Computed values

1. AlNi [Pm3̄m], vacancy-mediated migration of Sn, starting from Sn_Ni + V_Ni, lowest-energy pair with Sn moved to the Al site: r²SCAN transition-state tin magnetic moment 0 μ_B, relaxation volume ΔV_rel at the transition state 17.2 Å^3, d_min(Sn-Ni) at the TS 2.41 Å, d_min(Sn-Al) at the TS 2.71 Å